Calculated properties

Calculations on the (010) surface of lautite (CuAsS) (space group Pnma) (3.8 Å film) with r²SCAN yield an E_vac − EF of 5.14 eV.

Calculations on the (010) surface of Ru3Rh (space group Pmmn) (6.5 Å film) with PBEsol (remark: doubtful: it includes the strain energy of another functional's geometry) yield a surface formation energy of 2.89 J/m2.

With PBEsol, we obtain for 15R-ZnS a computed minimum direct band gap of 2.115 eV. Experiment gives ZnS (zinc blende, F-43m) a band gap of 3.7 eV.

Calculations on the (100) surface plane of D023 Al₃Hf (8.0 Å thick film) with PBE yield an E_vac − EF of 4.26 eV.

Calculations on the Cl_{C} defect (next to 1 Nb and 5 Ti) in NbTi₇C₄ (space group R3m, rhombohedral) (25% Cl substitution) with PBEsol yield a density of states within about 0.4 eV of the Fermi energy of 0.731 states/eV per atom.

Calculations on the Sn_{V} defect in VTiHf₂N₄ (space group P2/m, monoclinic) (site fraction 1/4) with PBEsol yield a density of states within about 0.4 eV of the Fermi energy of 0.386 states/eV per atom, a spin polarization P close to the Fermi level of -0.46 %, a total magnetic moment per cell of 1.674 Bohr magnetons and a max. atomic spin moment ms of 1.467 Bohr magnetons.

Calculations on a thin film exposing the (100) face of CaN₂ (approximately 9 Å thick, with Ba on the outermost Ca sites) with LDA yield a density of states within about 0.2 eV of the Fermi energy of 0.510 states/eV per atom.

Calculations on CuLiClBr (space group P3m1, trigonal) with PBEsol yield a computed minimum direct band gap of 1.272 eV.

With LDA (VWN), we obtain for an atomically thin sheet of MoSSe (space group P6₃mc, hexagonal) (1 ML) a computed minimum direct band gap of 1.679 eV.

With PBE, we obtain for the (11-20) surface of CaCu2ZrSn2 (space group R3m) (9.0 Å film) an E_vac − EF of 3.76 eV.

With PBE, we obtain for an atomically thin sheet of SiTe₂ a lattice parameter a of 3.786 Å and a z_max − z_min of the atomic positions of 3.258 Å.

Calculations on the Bi_{S} defect (site 2 of 5) in Sn₃S₅Se (space group P3m1, trigonal) (site fraction 1/20) with r2SCAN+rVV10 (remark: doubtful) yield a total magnetic moment per cell of 0.125 Bohr magnetons and a max. atomic spin moment ms of 0.047 Bohr magnetons.

With PBE, we obtain for SnSi3C4 (space group Cm) (remark: doubtful: it includes the strain energy of another functional's geometry) an E_form of 0.73 eV per atom.

Calculations on Ga substituting for Zn (next to 3 S and 1 Te) in Zn2STe (space group R3m) (7.14% Ga) with PBE+D4+U yield a total magnetic moment per cell of 0.926 Bohr magnetons and a max. atomic spin moment ms of 0.242 Bohr magnetons.

Calculations on CoNb₄Si (space group P4/mcc, tetragonal) with r²SCAN yield a density of states within about 0.4 eV of the Fermi energy of 0.830 states/eV per atom.

Calculations on the (110) surface plane of fluorite-type CoSi₂ (7.5 Å thick film) with PBEsol yield an E_vac − EF of 5.03 eV. Measurements on CoSi2 (Fm-3m) find a work function of 4.4 eV.